First-principles data

crystal	symmetry	case	method	remark	result
monoclinic CuF14Nb2	C2	(0 0 1)-oriented surface	r2SCAN+rVV10	-	semilocal ionisation energy 10.17 eV; semilocal electron affinity 9.00 eV
Mg2CdBe2Te5	Cc	-	r2SCAN+rVV10, without spin-orbit coupling, averaged at 300 K, over all directions	-	mean hole mass 0.84 mₑ
tetragonal CaP2Zr	I4_1/amd	-	r²SCAN	-	volume 21 Å³/atom
trigonal Na6S5Se	P31m	(11-21)-oriented surface	r2SCAN+rVV10	may be polar	surface energy 0.5 J/m2
orthorhombic Nb2O4Sr	Pbcm	-	HSE06	-	formation energy -2.8 eV/atom
trigonal IIrSb	P-3m1	-	r2SCAN+rVV10	-	shear modulus 23 GPa; Young's modulus 59 GPa
orthorhombic BiCaF6K	Cmcm	(1 1 1)-oriented surface	r²SCAN	-	surface energy 0.4 J/m2
MgPt4In	I4/mmm	-	PBEsol	-	volume 16 Å³/atom
triclinic Ca2O9Ti5	P-1	-	r2SCAN+U	-	largest atomic moment 1.08 μB; magnetisation 0.00 T; lead of parallel spins over the best other order -122 meV per magnetic atom
triclinic Br2Ca2ClFILi	P-1	-	r2SCAN+rVV10	-	density 2.92 g/cm³; cohesive energy 4.05 eV/atom
trigonal Al5Ir6Zn	P-3m1	-	r²SCAN	-	volume 13 Å³/atom
orthorhombic K2Se2Zn	Ibam	(0 1 0)-oriented surface	r2SCAN+rVV10	-	ionization energy 4.0 eV
tetragonal Ba4Li2O12Si4Te	I-42m	-	r²SCAN	-	volume 19 Å³/atom
tetragonal Ba2K2Te3	P4/nmm	-	r2SCAN+rVV10	-	elongation of the equilibrium shape 1; flatness of the equilibrium shape 1.3; share of the equilibrium shape on its main form of face 37 %; mean surface energy of the equilibrium shape 0.31 J/m²; formation energy of a 5 nm particle -1.560 eV per atom; sphericity of the equilibrium shape 0.85
monoclinic AgCa7O16Zn8	Pm	-	r2SCANh	-	density 5.08 g/cm³; energy above competing phases 73 meV/atom
tetragonal AuPd2Y5	I4/mcm	-	r²SCAN	-	formation energy -0.7 eV/atom
ScAl2Ge	I4/mmm	(112) surface	r²SCAN	-	work function 4.2 eV
tetragonal NbRe4V3	I4/mmm	(3 1 4)-oriented surface	r²SCAN	-	work function 4.1 eV
rhombohedral CaGaGeTe2Y	R-3m	-	r2SCAN+rVV10	-	volume 28 Å³/atom
rhombohedral Al3Au2Tl	R-3m	-	r²SCAN	-	net magnetic moment 0.0 μB/atom
tetragonal OV3	P4_2/mnm	(1 1 2)-oriented surface	r²SCAN	-	surface energy 2.2 J/m2
orthorhombic B4Co2V3	Immm	-	r²SCAN	-	calculated band gap 0.0 eV
cubic Ge13K3Si4	Fd-3m	-	r²SCAN	-	net magnetic moment 0.0 μB/atom
monoclinic Al4CsLiSb2Te4	C2	-	optB86b-vdW	-	volume 32 Å³/atom